Simulation summary

Formula; Case; Functional; Angle of its flight from the normal (as the HfClO2 comes clear) [degrees]; Kinetic energy of its lateral motion (as the HfClO2 comes clear) [eV]; Kinetic energy of its rotation and vibration (as the HfClO2 comes clear) [eV]; Kinetic energy of the slab (as the HfClO2 comes clear) [eV]; Largest displacement in the slab (as the HfClO2 comes clear) [Å]
rearranged form of bare monoclinic HfO2(001), then modified (added HCl: 0.9 per nm²); recoil ejection of HfCl from the surface, E_kick = 18.75 eV away from the surface along its normal, on HfCl as a whole incl. bridging ligands, single run, 5 Hf-O and 1 Cl-Hf anchoring bonds, Hf 1.97 Å below the topmost atom, 1.06 nm² cell, 0 K; r2SCAN molecular dynamics; 37; 0.91; 1.43; 1.79; 1.14